DFT results

crystal & space group & functional & result \\
\hline
hexagonal Fe1 Nb4 Se8 & #194 & r²SCAN & volume 20.9 Å³/atom \\
cubic Cd15 O16 Ra1 & #229 & HSE & calculated band gap 0.65 eV \\